LDA gives V<sub>In</sub><sup>×</sup> in Zr<sub>5</sub>In<sub>3</sub> (space group #193) (32-site supercell) a density of states within about 0.4 eV of the Fermi energy of 1.092 states/eV per atom.
PBEsol gives Ba<sub>4</sub>Zn<sub>3</sub>Al (space group #25) a density of states within about 0.4 eV of the Fermi energy of 0.847 states/eV per atom.
PBEsol gives Si substituting for Se in CdSe (space group Fm-3m) (1 in 16) (remark: doubtful: the average over energy may be far from the value at the Fermi level itself, and can even change the other way) a density of states within about 0.4 eV of the Fermi energy of 0.284 states/eV per atom.
LDA predicts that Ta10Ga6C (space group P-31m) has a density of states within about 0.4 eV of the Fermi energy of 0.466 states/eV per atom.
vdW-DF-C09 gives Hf<sub>Ti</sub> (site 1 of 2) in TiAl<sub>3</sub> (space group #139) (x_Hf = 25%) a density of states within about 0.4 eV of the Fermi energy of 0.367 states/eV per atom.
rev-vdW-DF2 predicts that V<sub>Se</sub><sup>×</sup> in Y<sub>4</sub>SiSeS<sub>2</sub> (space group #10) (32-site supercell) has a density of states within about 0.4 eV of the Fermi energy of 0.350 states/eV per atom.
PBEsol gives Cd<sub>Al</sub> (site 1 of 2) in Ga<sub>3</sub>AlN<sub>3</sub>As (space group #8) (1 out of 4) (remark: doubtful: it relaxed to a cell whose proportions differ from the given one's by over 8%) a density of states within about 0.4 eV of the Fermi energy of 0.052 states/eV per atom.
PBEsol predicts that Re substituting for Mo in D019 MoCo3 (space group P63/mmc) (1 in 6) has a density of states within about 0.4 eV of the Fermi energy of 0.941 states/eV per atom, a spin polarization near the Fermi level of 0.05 %, a total spin magnetic moment of the cell of 4.535 Bohr magnetons and a maximum local spin moment of 0.313 Bohr magnetons.
PBEsol predicts that V<sub>Mn</sub><sup>×</sup> (site 1 of 2) in Mn<sub>3</sub>Pd<sub>12</sub>Sb (space group #123) (32-site supercell) has a density of states within about 0.4 eV of the Fermi energy of 0.881 states/eV per atom, a spin polarization near the Fermi level of 10.33 %, a total spin magnetic moment of the cell of 22.11 Bohr magnetons and a maximum local spin moment of 3.951 Bohr magnetons.
optPBE-vdW gives AuCu I a density of states within about 0.4 eV of the Fermi energy of 0.272 states/eV per atom.
PBEsol gives Mg<sub>2</sub>Pt<sub>6</sub>B (space group #225) a density of states within about 0.4 eV of the Fermi energy of 0.479 states/eV per atom.
LDA gives Sc<sub>5</sub>N<sub>4</sub> (space group #166) a density of states within about 0.4 eV of the Fermi energy of 0.331 states/eV per atom.
PBEsol gives Ir<sub>5</sub>Pd (space group #123) a density of states within about 0.4 eV of the Fermi energy of 1.064 states/eV per atom.
optPBE-vdW predicts that Sn<sub>i</sub><sup>×</sup> in Rh<sub>2</sub>ZnSn<sub>4</sub> (space group #166) (28-site supercell) has a density of states within about 0.4 eV of the Fermi energy of 0.395 states/eV per atom.
HSE06 gives Mn<sub>Al</sub> (site 1 of 2) in D022 VAl<sub>3</sub> (x_Mn = 3.7%) (remark: doubtful: the average over energy may be far from the value at the Fermi level itself, and can even change the other way) a density of states within about 0.4 eV of the Fermi energy of 0.158 states/eV per atom.
MGGAC predicts that CaPtAuAl<sub>2</sub> (space group #129) has a density of states within about 0.4 eV of the Fermi energy of 0.484 states/eV per atom.
PBEsol gives Ni<sub>P</sub><sup>×</sup> (9-fold site) in ScNi<sub>6</sub>P<sub>4</sub> (space group #187) (33-site supercell) a density of states within about 0.4 eV of the Fermi energy of 0.683 states/eV per atom, a spin polarization near the Fermi level of -5.46 %, a total spin magnetic moment of the cell of 0.270 Bohr magnetons and a maximum local spin moment of 0.194 Bohr magnetons.
AM05 predicts that Fe<sub>Ge</sub><sup>×</sup> in Mn<sub>4</sub>FeGe<sub>3</sub> (space group #162) (32-site supercell) has a density of states within about 0.4 eV of the Fermi energy of 0.703 states/eV per atom, a spin polarization near the Fermi level of -32.06 %, a total spin magnetic moment of the cell of 57 Bohr magnetons and a maximum local spin moment of 3.331 Bohr magnetons.
HISS predicts that LiUFe4P4 (space group Cmmm) has a density of states within about 0.4 eV of the Fermi energy of 0.304 states/eV per atom.
r2SCAN+rVV10 gives P substituting for Si (next to 3 C) in Ge2SiC (space group Pm) (1 in 6) (remark: doubtful: the average over energy may be far from the value at the Fermi level itself, and can even change the other way) a density of states within about 0.4 eV of the Fermi energy of 0.090 states/eV per atom.
r2SCAN+SOC predicts that a neutral Nb vacancy in Ta2NbRu (space group Fm-3m) (32-atom cell) has a density of states within about 0.4 eV of the Fermi energy of 0.644 states/eV per atom.
r2SCAN+rVV10 gives CaAg<sub>6</sub>Ga<sub>4</sub> (space group #187) a density of states within about 0.4 eV of the Fermi energy of 0.343 states/eV per atom.
MS-B86bl gives Sn<sub>Sb</sub> in Ti<sub>6</sub>CSb (space group #148) (1 out of 4) a density of states within about 0.4 eV of the Fermi energy of 0.763 states/eV per atom.
r2SCAN+D3(BJ) predicts that V<sub>S</sub><sup>×</sup> (site 5 of 6) in Ta<sub>3</sub>WS<sub>6</sub>Te<sub>2</sub> (space group #1) (24-site supercell) has a density of states within about 0.4 eV of the Fermi energy of 0.496 states/eV per atom.
SCAN+rVV10 gives famatinite Cu<sub>3</sub>SbS<sub>4</sub> (space group #121) a density of states within about 0.4 eV of the Fermi energy of 0.259 states/eV per atom.
HSE06 gives Cr3Si-type Nb<sub>3</sub>Si a density of states within about 0.4 eV of the Fermi energy of 0.911 states/eV per atom.
PBEsol predicts that a neutral Pt vacancy in BaPt4In (space group F-43m) (24-atom cell) has a density of states within about 0.4 eV of the Fermi energy of 0.426 states/eV per atom.
HSE12 predicts that Cd<sub>Al</sub> in ZrRuAl (space group #157) (1 out of 9) has a density of states within about 0.4 eV of the Fermi energy of 0.500 states/eV per atom.
r²SCAN gives Mo-site vanadium in Mo<sub>2</sub>Ga<sub>2</sub>C (space group #194) (x_V = 25%) a density of states within about 0.4 eV of the Fermi energy of 0.451 states/eV per atom.
HSE12s gives V<sub>Pt</sub><sup>×</sup> in Ti<sub>2</sub>Pt<sub>3</sub>Pd<sub>3</sub> (space group #194) (48-site supercell) a density of states within about 0.4 eV of the Fermi energy of 0.204 states/eV per atom.
r2SCAN+SOC predicts that Ca<sub>Ga</sub><sup>×</sup> (site 2 of 3) in Ca<sub>2</sub>Pt<sub>3</sub>InGa<sub>4</sub> (space group #115) (30-site supercell) has a density of states within about 0.4 eV of the Fermi energy of 0.418 states/eV per atom.
PBEsol gives InAl<sub>5</sub>N<sub>4</sub>P<sub>2</sub> (space group #8) a density of states within about 0.4 eV of the Fermi energy of 0.049 states/eV per atom.